Calculated properties

[r2SCAN+rVV10] polar orthorhombic Pca2₁ ZrO2 with Y on an Zr site paired with a vacant O site at the 180° domain wall on (010), DW with no tetragonal-mode reversal or polar-layer shift, charge state +1, complex at (0, 0, 0) and (0.25, -0.25, -0.25) of the nonpolar parent, 3-coordinate O site, 54 Å² of DW per complex (remark: the defect changes its form as the wall passes): minimum Y bond length in the lower-energy domain = 2.18 Å, Q_B(Y), lower-energy domain = 2.22 e